Simulation summary

At the ωB97M-V//ωB97X-D3(BJ) level, gaseous SiBrI3 (name: bromotriiodosilane) shows a cation relaxation energy (E_rearranged − E_neutral geometry) of -0.47 eV and an energy change of the anion on relaxation from the neutral geometry of -0.95 eV.

According to ωB97M-V//ωB97X-D3(BJ), gaseous IrOI (name: iodooxoiridium) (remark: a ground state's spin is unsure; spin-contaminated) has an energy change of the cation on relaxation from the neutral geometry of -0.06 eV and an energy change of the anion on relaxation from the neutral geometry of -0.13 eV.

According to ωB97M-V//ωB97X-D3(BJ), gaseous RhBr2 (name: rhodium dibromide) (remark: a ground state's spin is unsure) has an energy change of the cation on relaxation from the neutral geometry of -0.21 eV.

According to ωB97M-V//ωB97X-D3(BJ), gaseous SiH2(NMe3) (name: dihydrido(trimethylamine)silicon) has an energy change of the cation on relaxation from the neutral geometry of -0.61 eV.

At the ωB97M-V//ωB97X-D3(BJ) level, gaseous HfCpCl (name: chloro(cyclopentadienyl)hafnium) (remark: a ground state's spin is unsure; spin-contaminated) shows an energy change of the cation on relaxation from the neutral geometry of -0.22 eV and an energy change of the anion on relaxation from the neutral geometry of -0.03 eV.

According to ωB97M-V//ωB97X-D3(BJ), gaseous RuCl(OH) (name: chloro(hydroxo)ruthenium) has an energy change of the cation on relaxation from the neutral geometry of -0.63 eV and an energy change of the anion on relaxation from the neutral geometry of -0.12 eV.

According to ωB97M-V//ωB97X-D3(BJ), gaseous Ga(iPr) (name: isopropylgallium) has an energy change of the cation on relaxation from the neutral geometry of -0.31 eV.

According to ωB97M-V//ωB97X-D3(BJ), gaseous Bi(NH2)2 (name: diamidobismuth) has an energy change of the cation on relaxation from the neutral geometry of -0.51 eV and an energy change of the anion on relaxation from the neutral geometry of -0.57 eV.